Computed values

At the r2SCAN+rVV10 level, InGaP2(001) (P-4m2) [zincblende (100)] covered by Sr2Si(001) (Pnma) shows a W_sep of 1.38 J/m2, a minimum interfacial distance of 2.39 Å and an interface dipole (ID) of -2.19 eV.
At the r2SCAN meta-GGA level, interstitially incorporated Na at the SiO2/Si(110) boundary, graded interface structure (impurity sheet density 0.8×10¹⁴ cm⁻²) (remark: an idealized interface; this method failed its lab check) shows an energy of segregation from the silicon interior to the interface of -2.52 eV.
In the lab, CdSnP2 (I-42d) shows a band gap of 1.14 eV. According to HSE06 hybrid DFT, CdSnP2 (I-42d) has a calculated fundamental gap including SOC of 1.21 eV.
At the r2SCAN+rVV10 level, TaBO4(110) (I4_1/amd) covered by Nb2Se(100) (C2/m) shows a minimum interfacial distance of 2.11 Å and an interface dipole (ID) of -1.28 eV.
According to r2SCAN+rVV10, Ta(110) on CaF2(111) (fluorite structure) has an interfacial separation of 2.31 Å.
According to r2SCAN+rVV10 with HSE06 band edges, Pm-3n W(100) on Pca21 HfO2(100) (remark: this method failed a lab check: a barrier's change between two metals on one substrate) has a φBn of 1.33 eV and a φBp of 4.71 eV.
According to r2SCAN+rVV10 with HSE06 band edges, the ZnAl2S4(100) (Fd-3m)/RuIn3(001) (P4_2/mnm) heterojunction has a valence-band edge of the film above that of the substrate of -1.70 eV and a conduction-band edge of the film above that of the substrate of 1.15 eV.
According to r2SCAN meta-GGA, a-Zr0.9La0.1O1.42N0.35 on 1L WS2 (remark: a learned potential made the glass; this method failed its lab check) has a mass density of the insulator of 5.459 g/cm3 and an ε_inf (insulator) of 5.147.
At the r2SCAN+rVV10 level, Sb2S3(100) (Pnma) covered by TaSi2(10-10) (P6_422) (remark: this method failed a lab check: work of separation) shows a W_sep of 1.66 J/m2.
According to a dielectric-dependent hybrid + spin-orbit coupling, the β-Al0.5In0.25Ga1.25O3/β-(Al0.125Ga0.875)2O3 heterojunction, coherently strained to (010)-oriented β-Ga2O3 (remark: this method failed a lab check: barrier for holes) has a valence-band edge of the first layer above that of the second layer of 0.069 eV.
At the r2SCAN+rVV10 with HSE06 band edges level, the ZrCoBi(100) (F-43m)/PdS(001) (P4_2/m) heterojunction shows a valence-band edge of the film above that of the substrate of 0.23 eV and a conduction-band edge of the film above that of the substrate of 0.64 eV.
At the r2SCAN meta-GGA level, a film of crystalline TiZrN2 on a-HfO2, interfacial oxygen 2 nm⁻² (remark: a learned potential made the glass; this method failed its lab check) shows an eWF of 4.035 eV.
According to r2SCAN+rVV10 with HSE06 band edges, the HfSe3(001) (P2_1/m)/PbSe(110) (Fm-3m) heterojunction has a valence-band edge of the film above that of the substrate of -1.00 eV.
According to r2SCAN+rVV10, Sr2TiO4(001) (I4/mmm) covered by TaRuSb(100) (F-43m) has a W_sep of 0.97 J/m2, a minimum interfacial distance of 2.07 Å and an interface dipole (ID) of 1.95 eV.
According to r2SCAN+rVV10 with HSE06 band edges, Pnma SrCaSn(100) on P63/mmc CaIn2P2(0001) has a valence-band edge of the film above that of the substrate of -0.36 eV and a conduction-band edge of the film above that of the substrate of -0.88 eV.
According to r2SCAN+rVV10, 1L WS2 covered by Ta2O5(100) (C2/c) (remark: this method missed its lab check) has a film-normal component of the film material's bulk static dielectric tensor of 28.0 and a bulk electronic dielectric constant of the film material normal to the interface of 5.12.
According to r2SCAN+rVV10 with HSE06 band edges, the AlP(100) (F-43m)/Pb2ZrTiO6(100) (I4mm) [perovskite (110)] heterojunction has a valence-band edge of the film above that of the substrate of 1.27 eV.
At the r2SCAN meta-GGA level, Pd/GaAs junction, Pd(001) on GaAs(001), with O_As at the interface (impurity sheet density 1.56×10¹⁴ cm⁻²) (remark: an idealized interface; this method failed its lab check on Si and Ge) shows a relative energy (As site in bulk-like GaAs vs. main interface site) of 1.51 eV, an energy on the As site in the eighth atomic layer of GaAs relative to the main interface site of 1.42 eV, a relative energy for As-site substitution in the fourth GaAs atomic layer (main interface site = 0) of 0.89 eV and an energy for As-site substitution in the second GaAs atomic layer with respect to the main interfacial site of 0.00 eV.
According to r2SCAN with HSE06's opening, amorphous SiO2/largely crystalline HfO2 with an oxide layer of 50% Bi and 50% Sn, at 3.6×10¹⁴ cations/cm² (remark: a learned potential made the glass; this method failed its lab check) has a calculated slab energy gap (Ec − Ev) of 4.204 eV.
At the r2SCAN+rVV10 level, P-4m2 AlInP2(001) [zincblende (100)] on I-42d ZnSnP2(100), fit 3 (remark: not checked against measurements) shows a valence-band edge of the film above that of the substrate of -0.35 eV and a conduction-band edge of the film above that of the substrate of 0.16 eV.
At the r2SCAN+rVV10 level, SrSb2O6(10-12) (P-31m) covered by Ta2Te3(20-1) (C2/m) shows a minimum interfacial distance of 3.14 Å and an interface dipole (ID) of -0.63 eV.
According to a dielectric-dependent hybrid + spin-orbit coupling, La0.5Bi0.5ScO3/AgNbO3 on GdScO3(001) (remark: this method failed a lab check: barrier for electrons) has a conduction-band edge of the second layer above that of the first layer of -1.585 eV.
At the r2SCAN with hybrid band edges level, a-Si0.5Sm0.5O1.27N0.32 on GaN (remark: a learned potential made the glass; 4f levels left out) shows a ΔEv (barrier for holes from the semiconductor into the insulator) of 0.214 eV.
According to a dielectric-dependent hybrid + spin-orbit coupling, the LaScO3/CaZrO3 heterojunction, coherently strained to (001)-oriented LaScO3 (remark: this method failed a lab check: barrier for electrons) has a conduction-band edge of the second layer above that of the first layer of -0.583 eV.